First-principles data

Sr2AsCl (R-3m), (11-20) surface, 11.1 Å film by GW (G0W0@r²SCAN) → theoretical min. direct gap 2.097 eV
Y3RhAl3Sn2 (P-62m), (10-10) surface, 6.2 Å film by HSE06 → theoretical band gap Eg 0.00 eV
SrHfIr2Al (I-4m2) by HLE17 → DOS within ~0.2 eV of EF 0.508 states/eV per atom
Mg₂Ir₂Al (Immm, No. 71), (010)-oriented surface, 8.3 Å slab by v2-sregTM → DOS within ~0.2 eV of EF 0.890 states/eV per atom
ordered Sn₀.₄Si₀.₆ (I-4m2, No. 119), point defect Bi_{Sn} (site 2 of 3), 1 of 12 replaced by MACE-MPA-0 (machine-learned potential) → substitution energy E_sub 0.62 eV
InSiTe₃ (P-31m, No. 162) by r²SCAN+D3(BJ) → lattice constant a 7.074 Å, lattice constant c 7.216 Å
YGaGe (P3m1), neutral Y vacancy, 24-atom cell by r²SCAN-L → DOS within ~0.4 eV of EF 0.283 states/eV per atom
AgSnSb (P3m1, No. 156) by rVV10 → incompressibility 50 GPa
In₈Ga (I4/mmm, No. 139) by PBEsol → formation energy per atom 0.01 eV per atom
Ga2AlSb3 (P63mc), neutral Al vacancy, 36-atom cell, from the pure elements by r²SCAN+D3(BJ)-ATM (remark: doubtful) → energy of formation 2.59 eV
In2Se, (001) film, about 9 Å thick, with Li for the outermost In by HSE06 → DOS within ~0.2 eV of EF 0.083 states/eV per atom
Ta₂W₄Mo (R-3m, No. 166), point defect Nb_{W} (next to 3 Mo, 4 Ta and 7 W), 1 of 16 replaced by PET-OMat-S (machine-learned potential) → substitution energy E_sub 0.16 eV
Ta₄CoAl (P4/mcc, No. 124) by r²SCAN → lattice constant a 6.249 Å, lattice constant c 5.025 Å, crystal density 13.70 g/cc, mean nearest-neighbor separation 2.549 Å, separation of the closest pair of atoms 2.513 Å
PdHg (P213), (001) surface, 5.2 Å film by HSE06 → theoretical band gap Eg 0.00 eV
AuAlSeS (Cm, No. 8) by PBEsol → average high-frequency dielectric constant 8.437, direction-averaged n(0) 2.905
BeZn₄Se₃Te₂ (Imm2, No. 44), (100)-oriented surface, 8.1 Å slab by HSE06 → theoretical band gap Eg 2.62 eV
Zn₂WO₄ (C2/c, No. 15), (001)-oriented surface, 8.7 Å slab by SOGGA (remark: doubtful: it includes the strain energy of another functional's geometry) → γ_surf 0.85 J m⁻²
Ba₃CaGa₃ (P6₃/mmc, No. 194), neutral point defect Gaᵢ, 42-atom supercell by r²SCAN → maximum displacement of a host atom from its unrelaxed position 1.126 Å
BaIn₄Sb₂ (C2/m, No. 12) by HISS → DOS within ~0.4 eV of EF 0.236 states/eV per atom
Cu2CdSnS4 (Pmn21), Br substituting for S (site 1 of 3), 1 in 16 by HSE06 → substitution energy E_sub 0.79 eV
BaPdAg₂Ga₄ (R-3m, No. 166), (10-10)-oriented surface, 5.1 Å slab by MACE-MPA-0 (machine-learned potential) → γ_surf 0.63 J m⁻²
LaY₂RhPd₂Sn₃ (Amm2, No. 38), (010)-oriented surface, 6.5 Å slab by PET-OMat-S (machine-learned potential) → γ_surf 1.08 J m⁻²
Hf₃Ir₂Au₃ (P-62m, No. 189) by HSEsol (remark: doubtful) → DOS within ~0.4 eV of EF 0.366 states/eV per atom
MgSnF6 (R-3), Si substituting for Sn, 1 in 4 by HSE06 → lattice constant a 5.349 Å, lattice constant c 13.41 Å, average distance from the dopant site to its 6 nearest neighbors 1.705 Å, lattice volume change on a per-atom basis -5.013 %
LaYRh4Si4 (Cmmm), Ga substituting for Si (site 1 of 2), 1 in 12 by r²SCAN → lattice constant a 5.786 Å, b 5.788 Å, lattice constant c 10.20 Å, average distance from the dopant site to its 5 nearest neighbors 2.477 Å, lattice volume change on a per-atom basis 0.714 %
SrLaAgIn, (110) film, about 8 Å thick by r²SCAN → DOS within ~0.2 eV of EF 0.773 states/eV per atom
Zr2Se3Te (Cm) by rVV10 → DOS within ~0.4 eV of EF 0.211 states/eV per atom
ZrFe₁₀Si₂ (C2/m, No. 12), neutral point defect V_{Si}, 26-atom supercell by r²SCAN → mean outward relaxation of the nearest neighbours around the defect -0.025 Å, maximum displacement of a host atom from its unrelaxed position 0.123 Å
ScPd₅Zn₄ (P4/mmm, No. 123), (101)-oriented surface, 9.3 Å slab by r²SCAN → work function φ 4.16 eV
CaPdF4 (I4/mcm) by GW (G0W0@r²SCAN) → theoretical energy gap between occupied and unoccupied states 4.733 eV
GaSe2 (P-1), sheet, 1 layer by HSE06+D3 → IP 5.23 eV
Na₂MoF₆ (P-31m, No. 162), neutral point defect Mo_{Na}, 27-atom supercell by r²SCAN → cell spin magnetic moment 11 Bohr magnetons, largest local magnetic moment (spin contribution) 2.025 Bohr magnetons